Simulation summary

NaCrCl3 (C2/c) by r2SCAN+U => largest atomic magnetic moment 3.47 Bohr magnetons, μ_0M 0.41 T, energy change from FM to the most stable non-FM ordering 10.2 meV per magnetic atom
Ba2CaUO6 (P21/c) by r²SCAN => cell volume per atom 16.4 Å3/atom
NiAs-type PtSn (P63/mmc) by PBE => shear modulus 42.2 GPa, Young modulus 114 GPa
ZrTiRe2 (Fm-3m) by r²SCAN => calculated density 12.99 g/cc, E_coh per atom 6.65 eV atom⁻¹, D(E_F) 0.62 per eV per atom
hexagonal TiVSb (P63/mmc), no spin by r²SCAN => cell volume per atom 16.9 Å3/atom
cubic CaC2 (Pa-3) by PBE => magnetization M 0.00 μ_B/atom
monoclinic CrTiF5 (C2/c) by a test of r2SCAN+rVV10's magnetic order (no splitting calculated) => average altermagnetic spin splitting (HSE06) 0.000 eV
cubic BaCaBiScO6 (F-43m) by r²SCAN => magnetization M 0.00 μ_B/atom
BaMgSi (Cmc21) by r²SCAN => formation energy -0.38 eV atom⁻¹
monoclinic NpPd2Ge2 (P21/m) by r²SCAN => cell volume per atom 18.9 Å3/atom
tetragonal Sr3Zn6Ga2Ge4 (I4/mmm) by r²SCAN => cell volume per atom 20.1 Å3/atom
tetragonal Cs4AuSbCl10 (P4/mmm) by HSE06 with spin-orbit coupling => HSE06 direct–fundamental gap difference including SOC 0.00 eV, decrease in the HSE06 bandgap on including SOC -0.04 eV
tetragonal Fe2OSe (P4/mmm) by r2SCAN+rVV10 => largest atomic magnetic moment 3.13 Bohr magnetons, μ_0M 0.00 T, absolute DOS spin polarization at E_F 0.0 %, energy change from FM to the most stable non-FM ordering -174 meV per magnetic atom
orthorhombic SbSI (Pnma) by r²SCAN => formation energy -0.35 eV atom⁻¹; vs lab value: SbSI (phase not stated): formation enthalpy -25.4 kcal/mol (vapour pressure measurement)
triclinic Cs2Li2Al3Cl13 (P1) by r2SCAN+rVV10 => cell volume per atom 27.1 Å3/atom
hexagonal SrHgSn (P63mc) by r²SCAN => cell volume per atom 29.3 Å3/atom